| Compound | Symmetry | System | Theory | Remark | Substitution energy E_sub [eV] |
|---|---|---|---|---|---|
| Be4NiSi | F-43m | Ge substituting for Be, 1 in 16 | DFT (r2SCAN) | doubtful: it includes the strain energy of another functional's geometry | 2.75 |
| TaCuS2 | P63mc | Hf substituting for Ta, 1 in 8 | MACE-MPA-0 (machine-learned potential) | - | -0.96 |